Simulation summary

| compound | symmetry | method | result | expt. |
|---|---|---|---|---|
| monoclinic Rb2CO2(C2O4) | P2/m, no. 10 | DFT-r2SCAN | density 2.78 g/cm3; cohesive energy Ec 5.32 eV per atom | - |
| La2SbI2 | P-3m1 | r2SCAN+rVV10 | density 5.52 g/cm3; energy relative to the most stable decomposition products -45 meV per atom; cohesive energy Ec 4.48 eV per atom; total DOS at the Fermi energy 0.36 per eV per atom | - |
| orthorhombic BeH(BH4) | I2_12_12_1, no. 24 | DFT-r2SCAN | density 0.68 g/cm3; cohesive energy Ec 3.20 eV per atom | - |
| orthorhombic TiNbMo | Fmm2, no. 42 | DFT-PBE | density 7.78 g/cm3; energy relative to the most stable decomposition products 32 meV per atom; cohesive energy Ec 6.23 eV per atom; total DOS at the Fermi energy 1.29 per eV per atom | - |
| monoclinic Zr2TiI6 | P2_1/m, no. 11 | r2SCAN+rVV10 | density 5.68 g/cm3; energy relative to the most stable decomposition products 26 meV per atom; cohesive energy Ec 3.82 eV per atom | - |
| trigonal Nb2VC2 | P3m1, no. 156 | DFT-r2SCAN | density 7.13 g/cm3; cohesive energy Ec 7.10 eV per atom; total DOS at the Fermi energy 0.53 per eV per atom | - |
| rhombohedral Li8Pb3 | R-3m, no. 166 | DFT-r2SCAN | density 5.41 g/cm3; energy relative to the most stable decomposition products -2 meV per atom; cohesive energy Ec 2.31 eV per atom; total DOS at the Fermi energy 0.19 per eV per atom | - |
| cubic K3InBr3Cl | Pm-3m, no. 221 | DFT-r2SCAN | density 3.01 g/cm3; energy relative to the most stable decomposition products 18 meV per atom; cohesive energy Ec 3.01 eV per atom | - |
| CsNiO2 | Pna21 | r2SCAN+U | density 5.24 g/cm3; energy relative to the most stable decomposition products 77 meV per atom | - |
| orthorhombic Ti2TaC2 | Fddd, no. 70 | DFT-r2SCAN | density 8.10 g/cm3; cohesive energy Ec 7.38 eV per atom; total DOS at the Fermi energy 0.294 per eV per atom | - |
| rhombohedral Ca2OI2 | R-3m, no. 166 | r2SCAN+rVV10 | density 4.36 g/cm3; energy relative to the most stable decomposition products 288 meV per atom; cohesive energy Ec 4.17 eV per atom | - |
| monoclinic NaGeBr3 | Cc, no. 9 | r2SCAN+rVV10 | density 3.95 g/cm3; cohesive energy Ec 2.96 eV per atom | - |
| GdFe4Be2Al6 | Immm | DFT-r2SCAN | density 5.17 g/cm3; energy relative to the most stable decomposition products 74 meV per atom; cohesive energy Ec 4.26 eV per atom; total DOS at the Fermi energy 0.48 per eV per atom | - |
| orthorhombic magnesium orthosilicate | Imma, no. 74 | DFT-r2SCAN | density 3.48 g/cm3; energy relative to the most stable decomposition products 162 meV per atom; cohesive energy Ec 5.70 eV per atom | Mg2SiO4 (forsterite, Pnma): density 3.22 g/cm³ (specific gravity) |
| tetragonal BaBi2Sb | P4/mmm, no. 123 | optB86b-vdW | density 8.70 g/cm3; energy relative to the most stable decomposition products 38 meV per atom; total DOS at the Fermi energy 0.51 per eV per atom | - |
| 1T-palladium ditelluride | - | DFT-r2SCAN | density 7.99 g/cm3; energy relative to the most stable decomposition products -61 meV per atom; cohesive energy Ec 3.21 eV per atom; total DOS at the Fermi energy 0.47 per eV per atom | density 8.29 g/cm³ (CdI2 type, polycrystal) |
| RbNaTe | P4/nmm | r2SCAN+rVV10 | density 3.57 g/cm3; energy relative to the most stable decomposition products -47 meV per atom; cohesive energy Ec 2.70 eV per atom | - |
| SrHgSn | P63mc | DFT-PBEsol | density 8.06 g/cm3; total DOS at the Fermi energy 0.13 per eV per atom | - |
| cubic cadmium arsenide | Pn-3m, no. 224 | r2SCAN+rVV10 | density 6.33 g/cm3; energy relative to the most stable decomposition products 172 meV per atom; cohesive energy Ec 2.00 eV per atom; total DOS at the Fermi energy 0.10 per eV per atom | Cd3As2 (tetragonal, I41/acd): density 6.25 g/cm³ |
| orthorhombic Cs2CaCl4 | Pbam, no. 55 | r2SCAN+rVV10 | density 3.06 g/cm3; energy relative to the most stable decomposition products 49 meV per atom; cohesive energy Ec 3.83 eV per atom | - |
| hexagonal CoRh | P-6m2, no. 187 | DFT-r2SCAN | density 10.67 g/cm3; cohesive energy Ec 5.07 eV per atom; total DOS at the Fermi energy 0.777 per eV per atom | - |
| Mg2HfO4 | Imma | DFT-r2SCAN | density 5.90 g/cm3; energy relative to the most stable decomposition products 66 meV per atom; cohesive energy Ec 6.28 eV per atom | - |
| monoclinic EuTiBO5 | C2/c, no. 15 | DFT-r2SCAN | density 5.72 g/cm3; energy relative to the most stable decomposition products 89 meV per atom; cohesive energy Ec 6.46 eV per atom | - |
| BaO2 | Cmcm | r2SCAN+rVV10 | density 5.68 g/cm3; energy relative to the most stable decomposition products 70 meV per atom; cohesive energy Ec 4.74 eV per atom | BaO2 (tetragonal, I4/mmm): density 5.43 g/cm³ |